Computed values

Fm-3m ThN(110) on Fddd BaAu2P4(001) | r2SCAN+rVV10 | shortest distance across the interface 2.83 Å | interface dipole barrier -1.95 eV
cubic LaMg(100) on trigonal CaMg2Sb2(0001) | r2SCAN+rVV10 | shortest distance across the interface 3.12 Å | interface dipole barrier -0.240 eV
Ca4OS3 (Pmn21, No. 31) | HSE06 | calculated lowest direct bandgap 3.90 eV
Ti5Nb2 (C2/c, No. 15) | r²SCAN | ρ 5.74 g/cm^3 | ΔE vs. competing phases 76 meV per atom | cohesive energy 5.09 eV atom⁻¹ | Fermi-level density of states 0.96 per eV per atom
orthorhombic ZnSb(001)/orthorhombic K2S3(110) heterojunction | r2SCAN+rVV10 with HSE06 band edges | valence band offset (ZnSb relative to K2S3) 1.41 eV
Fm-3m Au(111) on I-42d ZnCN2(110) | r2SCAN+rVV10 | shortest distance across the interface 2.31 Å | interface dipole barrier -0.504 eV
Ag(111)/Hf-terminated SrHfO3(010) (orthorhombic perovskite type) interface | r2SCAN+rVV10 with HSE06 band edges | electron barrier height 2.58 eV
tetragonal MnGa(110) on trigonal CaMg2Bi2(0001) | r2SCAN+rVV10 (remark: this method failed a lab check: work of separation) | work per unit area to separate the interface into two free surfaces 1.12 J/m2
P42/nmc HfO2(001) on I-4 Cu2ZnSnS4(001), fit 2 | r2SCAN+rVV10 | shortest distance across the interface 2.04 Å
cubic Pd(100) on cubic La2O3(110) | r2SCAN+rVV10 | shortest distance across the interface 2.12 Å | interface dipole barrier 2.55 eV
MnTi deposited on amorphous ZrO2 | r²SCAN (remark: a learned potential made the glass) | Φ_m of the separated electrode 3.64 eV | unrelaxed work of adhesion 4.02 J/m2
tetragonal FePd(001)/tetragonal InGaP2(112) [zincblende (110)] interface | r2SCAN+rVV10 with HSE06 band edges (remark: this method failed a lab check: a barrier's change between two metals on one substrate) | electron barrier height 0.833 eV | hole barrier height 0.947 eV
CrRu deposited on amorphous Al2O3 | r²SCAN (remark: a learned potential made the glass; this method failed a lab check: effective work function on HfO₂) | effective gate work function φ_m,eff 4.23 eV
P6/mmm LaGa2(0001) on P63/mmc Ru(0001) | r2SCAN+rVV10 | work per unit area to separate the interface into two free surfaces 3.83 J/m2 | shortest distance across the interface 2.56 Å | work function of LaGa2 minus that of Ru -0.629 eV
Hf3AlC (Cmcm, No. 63) | r²SCAN | K_0 151 GPa
cubic BaTe(100)/cubic SrO(100) heterojunction, coincidence cell 2 | r2SCAN+rVV10 with HSE06 band edges | valence band offset (BaTe relative to SrO) 0.996 eV | conduction band offset (BaTe relative to SrO) -1.74 eV